Computed values

- Pt6Cu5As in Immm, (001) surface, 17.6 Å film: r2SCAN meta-GGA work function 5.1 eV
- Zr₃TiN₄ in I4/mmm, No. 139, (100) facet, 11.2 Å thick layer: DFT-LDA work function 2.9 eV
- TiNb₂Mn₃ in P4/mmm, No. 123, (110) facet, 6.4 Å thick layer: DFT (PBEsol) work function 4.6 eV
- TiNbRu2 in P4/mmm, (110) surface, 10.8 Å film: r2SCAN meta-GGA work function 4.5 eV
- Ag₂In₃ in C2/m, No. 12, (100) facet, 13.5 Å thick layer: HISS work function 4.1 eV
- BaPdGa, (110) film, thickness: approx. 10 Å, indexing: ordered cell, substitution: Ca for outermost Ba: HSE06 hybrid DFT work function 2.7 eV
- LaPdZn₂Si in Imm2, No. 44, (010) facet, 8.6 Å thick layer: HSE06 hybrid DFT work function 3.4 eV
- Sc₂Pd₂Ge in C2/c, No. 15, (100) facet, 8.5 Å thick layer: AM05 work function 2.7 eV
- SrMgAu₅ in I4̄m2, No. 119, (100) facet, 10.7 Å thick layer: HSE12 work function 4.2 eV
- Zr₃Au₂Zn₄ in C2/m, No. 12, (001) facet, 21.0 Å thick layer: HISS work function 4.2 eV
- Mg2InN in R-3m, (11-20) surface, 8.0 Å film: HSE06 hybrid DFT work function 3.9 eV
- CoNi₂Cu in P4/mmm, No. 123, (110) facet, 7.0 Å thick layer: HSE06 hybrid DFT (remark: doubtful: the run may have ended in a false, metastable or unconverged electronic or spin state) work function 4.2 eV
- Ni2CuAl in I-4m2, (100) surface, 3.6 Å film: DFT (PBEsol) work function 4.5 eV
- Ag₄CuIn in P3m1, No. 156, (112̄0) facet, 8.8 Å thick layer: DFT (PBEsol) work function 4.2 eV
- SrZrPt₂, (110) film, ~10 Å thick, indexed on the ordered crystal's axes: TASK work function 2.3 eV
- NbPtSi in Pnma, No. 62, (001) facet, 11.0 Å thick layer: r²SCAN+rVV10 work function 4.6 eV